First-principles data

DFT-PBE gives a boron-for-carbon substitution in Si$_2$GeC (P6$_3$mc) (1 of 8 replaced) a substitution energy of -1.33 eV.

DFT-PBEsol gives a phosphorus-for-silicon substitution in Ge$_2$Si (Cm) (1 of 10 replaced) a substitution energy of 0.46 eV.

DFT-PBEsol gives an arsenic-for-phosphorus substitution in GaAlPSb (R3m) (1 of 7 replaced) a substitution energy of 0.00 eV.

r²SCAN+D3(BJ) gives an indium-for-tungsten substitution in WMoS$_3$Te (P3m1) (1 of 4 replaced) a substitution energy of 4.18 eV.

DFT-r2SCAN gives a titanium-for-zirconium substitution in zirconium vanadium nitride (ZrVN$_2$) (P-3m1) (at a (0001) biaxial strain of -4.5% (ordered structure's axes), site fraction 1/9) a substitution energy of -0.75 eV.

DFT-PBE predicts that a silicon-for-aluminum substitution in ordered Sc$_{0.5}$Al$_{0.5}$N (R-3m) (1 of 7 replaced) has a substitution energy of 1.84 eV.

PET-OMat-S+D3(BJ) (machine-learned potential) gives an arsenic-for-sulfur substitution (next to 3 Sn) in ZrSnS$_2$Se$_2$ (P3m1) (1 of 8 replaced) a substitution energy of 1.67 eV.

PBEsol+D3(BJ) gives Sn substituting for Bi (3-fold site) in beta-BiI (C2/m) (1 in 12) (remark: doubtful: it includes the strain energy of another functional's geometry) a substitution energy of 0.54 eV.

DFT (LDA) gives a niobium-for-tantalum substitution in TaWMo intermetallic (I4mm) (1 of 9 replaced) (remark: doubtful: it includes the strain energy of another functional's geometry) a substitution energy of 0.21 eV.

r²SCAN+rVV10 predicts that Te substituting for I (3-fold site) in YPd3N2I2 (Cc) (1 in 8) (remark: doubtful: it includes the strain energy of another functional's geometry) has a substitution energy of 1.02 eV.

DFT-PBE gives a bismuth-for-cadmium substitution in defect chalcopyrite CdGa$_2$Se$_4$ (1 of 5 replaced) a substitution energy of 2.03 eV.

DFT (LDA) gives an aluminum-for-silicon substitution in ordered Ge$_{0.5}$Si$_{0.5}$O$_2$ (Cmmm) (1 of 4 replaced) a substitution energy of 0.97 eV.

DFT-PBE gives Hg substituting for Cu in Cu2AlGaO4 (P-3m1) (1 in 8) a substitution energy of 1.86 eV.

DFT (LDA) gives an oxygen-for-nitrogen substitution (4-fold site) in mercury titanium nitride (HgTiN$_2$) (P3m1) (1 of 18 replaced) (remark: doubtful: it includes the strain energy of another functional's geometry) a substitution energy of -1.97 eV.

SevenNet-0 (machine-learned potential) predicts that a zinc-for-aluminum substitution (site 1 of 6) in Ta$_2$NbWAl$_{12}$ intermetallic (Pmmm) (1 of 24 replaced) has a substitution energy of 0.73 eV.

PBE+D3(BJ) gives a lead-for-bismuth substitution in bismuth tantalum sulfide (BiTaS$_4$) (P-6m2) (1 of 4 replaced) a substitution energy of 0.34 eV.

MACE-MPA-0 (machine-learned potential) predicts that an indium-for-molybdenum substitution (site 2 of 2) in titanium molybdenum nitride (TiMoN$_2$) (P3m1) (1 of 8 replaced) has a substitution energy of 3.53 eV.

PBE+D3(BJ) predicts that an antimony-for-tellurium substitution in ordered SnS$_{1.5}$Te$_{0.5}$ (P3m1) (1 of 4 replaced) has a substitution energy of 0.03 eV.

PET-OMAD-S (machine-learned potential) predicts that a silicon-for-aluminum substitution in TiCuAl$_4$ intermetallic (I4/mmm) (1 of 16 replaced) has a substitution energy of -0.59 eV.

optB88-vdW gives an arsenic-for-tellurium substitution in Hf$_2$SSe$_2$Te (P3m1) (1 of 4 replaced) a substitution energy of 0.82 eV.

r²SCAN+SOC gives a lithium-for-copper substitution (next to 8 Al and 3 Co) in CoNiCu$_2$Al$_6$ intermetallic (P3m1) (1 of 6 replaced) (remark: doubtful: it includes the strain energy of another functional's geometry) a substitution energy of 0.77 eV.

DFT-r2SCAN gives a nitrogen-for-oxygen substitution (3-fold site) in ZrGeO$_4$ (F222) (at a (110) biaxial strain of +1.5% (ordered structure's axes), site fraction 1/20) (remark: doubtful: it includes the strain energy of another functional's geometry) a substitution energy of 5.36 eV.

MS2 predicts that a phosphorus-for-germanium substitution (site 4 of 4) in Ge$_2$Si$_5$ (Imm2) (1 of 8 replaced) (remark: doubtful: it includes the strain energy of another functional's geometry) has a substitution energy of 0.31 eV.

DFT (LDA) predicts that As substituting for Se in MoSeTe (P-6m2) (1 in 8) (remark: doubtful: it includes the strain energy of another functional's geometry) has a substitution energy of 1.14 eV.

rev-vdW-DF2 gives a sulfur-for-selenium substitution (next to 3 Hf) in hafnium tantalum selenide (HfTaSe$_4$) (P-3m1) (1 of 16 replaced) a substitution energy of -0.64 eV.

DFT-PBE gives Fe substituting for Ru in FeSi-type RuSi (P213) (1 in 32) a substitution energy of 0.44 eV.

DFT-PBE gives an aluminum-for-zinc substitution in calcium zinc antimonide (CaZn$_2$Sb$_2$) (P-3m1) (1 of 12 replaced) a substitution energy of 0.46 eV.

DFT-PBEsol predicts that substitutional bismuth in gray selenium (Se) (1 of 27 replaced) (remark: doubtful) has a substitution energy of -0.11 eV.

DFT (LDA) predicts that an indium-for-zinc substitution in cadmium zinc telluride (Cd$_2$ZnTe$_3$) (Cm) (1 of 5 replaced) (remark: doubtful: it includes the strain energy of another functional's geometry) has a substitution energy of 1.00 eV.

DFT-PBEsol predicts that N substituting for O (site 1 of 3) in ScLuAl2O6 (P-3m1) (1 in 18) (remark: doubtful: it includes the strain energy of another functional's geometry) has a substitution energy of 5.54 eV.

DFT (LDA) predicts that a chlorine-for-sulfur substitution (site 2 of 7) in ordered WS$_{1.75}$Te$_{0.25}$ (P3m1) (1 of 21 replaced) (remark: doubtful: it includes the strain energy of another functional's geometry) has a substitution energy of 1.53 eV.

DFT-PBEsol gives Cd substituting for Ag (site 1 of 2) in Ag3AsSe4 (I-42m) (1 in 12) a substitution energy of -0.78 eV.